Simulation summary

According to HSEsol, CrMnTe2 [P-3m1, No. 164] has a computed electronic band gap of 0.00 eV.
According to PET-MAD-S 1.6+D3(BJ) (machine-learned potential), WSSe [P-3m1] (+2% biaxial strain in the (0001) plane) has an energy difference ΔE with respect to the unstrained lattice of 13.14 meV atom⁻¹ and an avg. in-plane stress (+ = tension) of 5.332 GPa.